| Formula | Symmetry | System | Functional | Remark | Result | measured |
|---|---|---|---|---|---|---|
| PtPdSi2 | P2_1/m | - | PET-MAD-S 1.6 (machine-learned potential) | - | lowest optical phonon frequency at Γ (imaginary shown as negative) 57.94 cm^-1 | - |
| YAgS2 | P-42_1m | - | PET-OMat-S (machine-learned potential) | - | C44 31.94 GPa; ν (Hill average) 0.288; polycrystalline P-wave velocity 4.639 km/s; shear sound speed (polycrystalline) 2.533 km/s; elastic-constant Debye temperature T_D 300.1 K | - |
| CsLiTeCl6 | P312 | neutral Cs self-interstitial, 27-atom cell | PBEsol | doubtful: the moment doesn't fit the electron count, so bands are partly filled on this k-mesh | calculated largest energy gap near the Fermi level 2.792 eV; calculated HOMO-LUMO gap 0.000 eV | - |
| BaRhTeO6 | P312 | - | HSE06 | - | calculated VBM–CBM gap 0.00 eV | - |
| TaWCo3 | Cc | - | PET-OMat-S (machine-learned potential) | - | incompressibility 241 GPa | - |
| Nb4C2SiSn | P-6m2 | neutral Si on the Sn site, 32-atom cell, from the pure elements | PBEsol | - | formation energy 0.01 eV | - |
| Nb2Mo3 | R-3m | - | PBEsol | - | C33 331.7 GPa; C44 115.0 GPa; ν (Hill average) 0.324; polycrystalline P-wave velocity 6.143 km/s; shear sound speed (polycrystalline) 3.136 km/s; elastic-constant Debye temperature T_D 414.1 K | Nb0.4Mo0.6 (alloy, bcc, Im-3m): Debye temperature = 429 K (calorimetric) |
| La4Ag6CuNi | Fmm2 | - | MACE-MPA-0 (machine-learned potential) | doubtful: the cell and its end members may not have kept one structure | energy relative to the composition-weighted average of La2Ag3Cu and La2Ag3Ni in their Pmm2 forms 0.297 meV atom⁻¹ | - |